DFT results

decomposition of surface-bound N2O to surface-bound N2 and O on Ru(0001) with 2.0 coadsorbed CH2CHCHCH2 per nm², in-plane cell area 1.02 nm² by rev-vdW-DF2 (remark: this method missed its lab check on clean surfaces' barriers) => intrinsic activation energy of the surface step, from the adsorbed reactant 0.16 eV, reverse E_a relative to isolated adsorbed products 2.84 eV, E_TS relative to the gas-phase reactant -1.31 eV
α-cristobalite SiO2(101) slab bearing 4.9 single silanols (≡Si-OH) per square nanometer of surface, band of the rock of CH3 bonded to N (the 2nd highest in wavenumber of 3 such; 2 modes per cell) at the reacting site after the step O-SiMe3* + ZrCp(NMe2)3 → O-Zr(C5H5)(NMe2)2* + SiMe3(NMe2) (earlier: SiMe3(NMe2) binds at O-H and loses NMe2 as HNMe2), in-plane cell area of 1.6 nm² by rev-vdW-DF2 (remark: such values missed their lab check in r2SCAN+rVV10; the product may have lower forms) => intensity-weighted band centre (harmonic) 1125 cm^-1
amorphous Ga-Zn oxide (Ga:Zn = 2:1), Zn atom (bonded to 3 O and 1 H; to 4 O without the defect; 1.69 Å from the defect) at an O vacancy holding one H (charge +1; as H on metal; the missing O was bonded to 2 Ga and 1 Zn; nearest metals Zn at 1.7 Å, Ga at 1.8 Å, Ga at 3.1 Å, Ga at 3.3 Å and Ga at 3.3 Å) by r2SCAN meta-GGA (remark: such values missed their lab check; a learned potential made the glass; the sign means little, as η is near 1) => C_Q(⁶⁷Zn) 12.2 MHz, EFG tensor asymmetry 0.92
bare Si0.5Ge0.5(100), with buckled dimers (p(2×2)), Si atom (bonded to 3 C and Cl) of intact adsorbed SiMe3Cl, coverage 0.82 per nm² by r²SCAN on r²SCAN+rVV10 geometries (remark: one random arrangement of the alloy; at best metastable, as a reacted form is lower) => net Bader charge of the silicon atom in the ground state 2.79 e, final-state Bader charge of Si, including the core-hole charge 1.81 e, screening electrons gained by the adsorbate with the core hole (Bader count, which overstates charge transfer) 0.19
orthorhombic Sb2Se3 (Pnma), interstitial B by r²SCAN+rVV10 with HSE06 band edges (remark: a lower state may be missing) => maximum stable charge state 3 e, minimum stable charge state -1 e
Mg and Si co-doped wurtzite AlN (16.7% and 16.7% of cation sites, respectively), (0001) film, biaxial strain ε = +3%, one Al32Mg8Si8N48 quasirandom cell, lowest-lying unconstrained +P to −P path found, 48 f.u. by HSE06 on r²SCAN+rVV10 geometries => theoretical energy band gap (at the transition state) 3.94 eV
amorphous oxide of In and Ga in the atomic ratio 2:1, 17 O atoms (those within 4 Å of the defect) at an O vacancy holding two H (charge 0; as two H on metals; the missing O was bonded to 2 In and 2 Ga; nearest metals In at 1.9 Å, Ga at 2.1 Å, In at 2.1 Å, Ga at 2.9 Å and Ga at 3.4 Å) by r2SCAN meta-GGA (remark: not checked against measurements; a learned potential made the glass; includes a lasting rearrangement of the glass) => mean initial-state chemical shift in O 1s binding energy with respect to the same sites in the defect-free host -0.08 eV
interstitial carbon impurity just beneath the (100) face of tungsten, C coverage of 1.2 atoms/nm², most favorable site 2.15 to 4.3 Å beneath the surface by rev-vdW-DF2 (remark: this method missed its lab check on pure metals) => ΔE_abs of C vs. gas-phase CH4 − 2 H2 (negative = exothermic) 2.62 eV, relative energy vs. surface C 2.93 eV
wurtzite CdS (P6₃mc) in which 1.39% of the S sites hold Cl, a dopant density of 2.8×10²⁰ cm⁻³, periodic dopant array, charge state q = 0, cell fixed to the undoped r2SCAN+rVV10 lattice, no SOC by TASK on r²SCAN geometries (remark: not checked against measurements) => rigid-band E_F − E_CBM of the pure host at equal electron concentration 0.571 eV, N(E_F) of the undoped host with rigid bands filled to the same electron concentration 8.9e+20 per eV per cm³
hexagonal boron nitride, C_B-Si_B complex, at the measured lattice, charge 0, C1 symmetry, atom: the defect's C, with 3 N as neighbours by r2SCAN meta-GGA => highest local vibrational mode (LVM) frequency with only this atom allowed to move 1268 cm^-1, Einstein wavenumber along the intermediate principal axis (all other atoms fixed) 1148 cm^-1, Einstein wavenumber along the softest principal axis (all other atoms fixed) 650 cm^-1
amorphous multicomponent oxide with In, Ga and Zn cations in a mole ratio of 1:3:2, O atom (bonded to 2 Ga and 1 Zn; 3.87 Å from the defect) at an O vacancy with one H 2.6 Å away (charge -1; as H on metal; the missing O was bonded to 1 Ga and 3 Zn; the metals nearest to the vacant site are Ga at 1.5 Å, Zn at 1.7 Å, Zn at 1.8 Å, Zn at 3.0 Å and Ga at 3.3 Å) by r2SCAN meta-GGA (remark: not checked against measurements; a learned potential made the glass; metals trap two of the electrons, and in HSE06 such forms are almost never as stable as charge +1; without the cell's charged background, about 0.2 eV higher per unit of positive charge; with the core hole its sign may differ) => initial-state contribution to the O 1s binding energy shift from the average over O atoms in the defect-free film -0.07 eV, initial-state O 1s core-level binding energy shift relative to the same atom in the defect-free structure 0.07 eV
monoclinic zirconia (#14), Nb_Zr-Si_Zr complex, charge -1, spin 1, about C1 symmetry, nucleus: O with 2 Zr at 2.04 to 2.12 Å and 1 Nb at 2.18 Å, 2.18 Å from the atom with the most spin by r²SCAN on HSE06 geometries => electric quadrupole interaction constant eQV_zz/h of O-17 1.10 MHz, net unpaired spin inside the atomic Voronoi polyhedron 0.050 electrons
insertion SiH3N(CH3)2(g) + SiHCl(g) → CH3N(CH3)SiH2SiH2Cl(g) by PW6B95-D3(BJ)//ωB97X-D3(BJ) (remark: the same calculation in ωB97M-V missed its lab check on activation energies) => enthalpic barrier at 298 K from infinitely separated reactants along the singlet reaction path -40.5 kJ mol⁻¹
adatom-reconstructed clean Ge(111)-2×2, reaction SiH3Cl(g) → SiH2Cl* + H* (dissociative adsorption; SiH2Cl goes to the Ge rest atom and H to the Ge adatom) at an adatom and the nearest rest atom (bare Ge and bare Ge), A = 1.66 nm² per surface cell by transition-state theory on RPBE//r²SCAN+rVV10 (remark: r2SCAN+rVV10 missed its lab check on barriers) => log10 of the number of barrier crossings per second per free site from the gas at 1 Torr, 300 °C -7.4, log10 of the number of barrier crossings per second per free site from the gas at 1 Torr, 400 °C -6.0, log10 of the number of barrier crossings per second per free site from the gas at 1 Torr, 500 °C -5.0
the aqueous cleavage of the Si-O bond of Si(CH3)2(OH)-OSiH3 (a cluster model of a low-k organosilicate) by HF with H3PO4, 3 further explicit waters, etchant at 1 mol/L, its parts already together, associative path by PBE0-D3(BJ)/SMD//B3LYP-D4 (remark: this method missed its lab check; the change with temperature is unreliable) => log10 of the Eyring rate constant per bond (s⁻¹) at 80 °C and 1 M preassociated etchant 0.6, log10 of the Eyring rate constant per bond (s⁻¹) at 160 °C and 1 M preassociated etchant 1.0
TaN (tantalum nitride) (#189), vacancy-mediated Li diffusion, substitutional on the Ta site, paired with V_Ta by PBEsol on r²SCAN geometries (remark: not checked against measurements; a structure wasn't relaxed in its final electronic state; activation energies built on it missed their lab check) => migration barrier within the (001) plane 4.17 eV, upper limit on the migration energy for diffusion in all three dimensions 4.57 eV, highest saddle-point energy for solute jumps, relative to the most stable solute–vacancy pair 1.31 eV
m-hafnium oxide, Cu_i center, in the q = +1 charge state by r2SCAN meta-GGA => Cu–O distance (4th nearest O atom) 2.44 angstrom, bond-stretching force constant k between Cu and its 4th closest O atom 0.4 eV/Å², Cu–O distance (5th nearest O atom) 2.52 angstrom, bond-stretching force constant k between Cu and its 5th closest O atom -0.1 eV/Å², Cu–O distance (6th nearest O atom) 2.52 angstrom, bond-stretching force constant k between Cu and its 6th closest O atom -0.3 eV/Å²
amorphous Ga2O3, O atom (bonded to 3 Ga; 2.28 Å from the defect) at interstitial H (charge -1; as a hydroxyl; nearest metals Ga at 2.3 Å, Ga at 2.3 Å, Ga at 2.4 Å, Ga at 2.5 Å and Ga at 2.9 Å) by r2SCAN meta-GGA (remark: such values missed their lab check; a learned potential made the glass; metals trap two of the electrons; includes a lasting rearrangement of the glass) => oxygen-17 quadrupolar coupling C_Q 6.42 MHz, EFG tensor asymmetry 0.13
Pt(111) surface reaction H* + Zn(C2H5)* → C2H6* + Zn* by rev-vdW-DF2 (remark: this method missed its lab check) => activation barrier from reactants adsorbed at infinite separation 0.89 eV
amorphous multicomponent oxide with In, Ga and Zn cations in a mole ratio of 2:1:3, Zn atom (neighbours O at 1.90, 1.92 and 1.97 Å; H at 1.76 Å; nearest metal Zn at 2.87 Å; 1.76 Å from the defect) at an O vacancy holding one H (charge +1; as H on metal; the missing O was bonded to 2 In and 2 Zn; nearest metals Zn at 1.8 Å, In at 2.0 Å, In at 2.5 Å, Zn at 2.7 Å and In at 3.5 Å) by LAK on r²SCAN geometries (remark: such values missed their lab check; a learned potential made the glass) => C_Q(⁶⁷Zn) -25.9 MHz, EFG tensor asymmetry 0.77
ZrSi2 (zirconium disilicide) (#63), diffusion of interstitial Pt, lattice parameters ordered b > a > c by r2SCAN meta-GGA => Bader charge on Pt in the most stable configuration -2.70 e, Pt magnetic moment in the lowest-energy configuration 0 Bohr magnetons, defect relaxation volume in the ground state 19.1 Å3, shortest Pt–Si interatomic distance in the most stable configuration 2.34 angstrom, shortest Pt–Zr interatomic distance in the most stable configuration 2.95 angstrom
c-silicon, Pt_Si-Se_Si complex, charge +1, spin 1/2, about C1 symmetry, nucleus: Pt with 3 Si at 2.32 to 2.34 Å and 1 Se at 2.52 Å, part of the defect and with the most spin by PBEsol on HSE06 geometries (remark: transition-metal guests' couplings missed their lab check; sensitive to the k-mesh; much of the isotropic part may be the PAW potential's error; rough, as it's sensitive to the k-mesh; the orbital term is left out, and may be large) => isotropic hyperfine interaction a_iso with platinum-195 -61.8 MHz
amorphous ZrSiO4 with one added Mo atom, averaged over the lowest-energy site in each cell by PBEsol on r²SCAN geometries (remark: not checked against measurements; a learned potential made the glass; this method may prefer other sites) => transition level ε(4+/2+) measured from the VBM 2.05 eV, transition level ε(2+/0) measured from the VBM 2.74 eV
Si at the Cu(111)/Al-terminated wurtzite AlN(0001) coincidence interface, most open Cu site substituted (one solute per 0.72 nm²), 13:9 commensurate cells, misorientation 13.9°, AlN strains -2.2% and -2.2% by r2SCAN meta-GGA (remark: not checked against measurements; an idealized interface, with no sites tried inside the AlN) => solute segregation energy, referenced to a substitutional site in bulk Cu (negative values favour segregation) -0.06 eV
zinc-blende gallium arsenide (#216), W_Ga center, charge 0, spin 1/2, about D2d symmetry, nucleus: As with 1 W at 2.45 Å and 3 Ga at 2.47 Å, 2.45 Å from the atom with the most spin, mean of 4 alike by HSE06 hybrid DFT (remark: the ground state is unsure) => ⁷⁵As NQCC -75.0 MHz, asymmetry parameter of the electric-field-gradient (EFG) tensor 0.05, net unpaired spin inside the atomic Voronoi polyhedron 0.000 electrons, PAW-sphere s spin population of the atom -0.003 electrons, N_p↑ − N_p↓ in the atom's PAW sphere -0.017 electrons, atomic d spin population ρ_d (PAW sphere) 0.005 electrons
amorphous oxide of In and Ga in the atomic ratio 3:1, O atom (bonded to 4 In; 2.51 Å from the defect) at an O vacancy with one H 2.3 Å away (charge -1; as H on metal; the missing O was bonded to 3 In; the metals nearest to the vacant site are In at 1.3 Å, In at 2.0 Å, In at 2.5 Å, In at 3.7 Å and In at 3.8 Å) by r2SCAN meta-GGA (remark: not checked against measurements; a learned potential made the glass; the structure isn't a minimum in HSE06; it may ionize in a larger cell; metals trap two of the electrons, and in HSE06 such forms are almost never as stable as charge +1; without the cell's charged background, about 0.2 eV higher per unit of positive charge; with the core hole its sign may differ) => initial-state contribution to the O 1s binding energy shift from the average over O atoms in the defect-free film 0.13 eV, initial-state O 1s core-level binding energy shift relative to the same atom in the defect-free structure 0.02 eV
rutile germanium dioxide (#136), Tc_Ge center, charge +2, spin 1/2, about D2h symmetry, nucleus: O with 1 Tc at 1.88 Å and 2 Ge at 1.96 Å, 1.88 Å from the atom with the most spin, mean of 2 alike by HSE06 hybrid DFT => ¹⁷O isotropic hyperfine coupling constant 1.78 MHz, electron–nuclear dipolar coupling constant T for ¹⁷O (A∥ = A_iso + 2T) 1.80 MHz, electric quadrupole interaction constant eQV_zz/h of O-17 3.87 MHz, asymmetry parameter of the electric-field-gradient (EFG) tensor 0.19, net unpaired spin inside the atomic Voronoi polyhedron -0.011 electrons, N_p↑ − N_p↓ in the atom's PAW sphere -0.016 electrons
reaction IrCl(CO)3* → IrCl(CO)2* + CO* on Si-terminated IrSi(011) (axes b < a < c) precovered with 7.6 CH3 per nm², in-plane cell area 1.57 nm² by rev-vdW-DF2 (remark: this method missed its lab check on clean surfaces' barriers; the layer rearranges into a higher form than its reference, and a lower one may exist; it binds differently on the clean surface) => coverage-induced shift of the transition-state energy from its clean-surface value, both relative to the gas phase 3.15 eV
LiF(100) slab, ligand transfer F* + BF2Cl → Cl* + BF3, which hands Cl to a top Li atom (originally bonded to 5 F), surface area of 1.18 nm² per cell by ωB97M-V//r²SCAN+rVV10 (remark: not checked against measurements) => E_ads before reaction (negative = bound) -0.93 eV, final-state energy before desorption, relative to the separated reactants 0.35 eV, E_rxn for the most stable form of the surface found, isolated reactants to isolated products -0.39 eV
amorphous multicomponent oxide with In, Ga and Zn cations in a mole ratio of 2:3:1, O atom (bonded to 2 Ga and 1 Zn; to 2 Ga without the defect; 3.86 Å from the defect) at interstitial H (charge -1; as a hydroxyl; nearest metals Zn at 2.3 Å, Zn at 2.4 Å, Ga at 2.5 Å, Ga at 2.6 Å and Zn at 2.7 Å) by HSE06 on r²SCAN geometries (remark: such values missed their lab check; a learned potential made the glass; metals trap two of the electrons, and in HSE06 such forms are almost never as stable as charge +1) => oxygen-17 quadrupolar coupling C_Q 5.24 MHz
SiC (silicon carbide) (#216), F interstitial at the Si-core 30° Shockley partial dislocation, Burgers vector 1/6⟨112⟩, line along ⟨110⟩, glide plane (111), core structure: glide set, with its core atoms paired along the line, one defect per 12.3 Å of line by r2SCAN meta-GGA (remark: this method missed its lab check in Si) => segregation energy to the dislocation for charge state +1, sign chosen so that positive means attraction 3.72 eV
O vacancy in the interface region of SiO2 on Si(001), model 3, 0.9 Å into the Si from interface 1, total charge 0, reaction: among the atoms of Si-Si + NH3, a step that breaks N-H and forms Si-H by HSE06 hybrid DFT (remark: one path at one site in one model; not checked against measurements) => energy change of the reaction (products minus reactants) -0.33 eV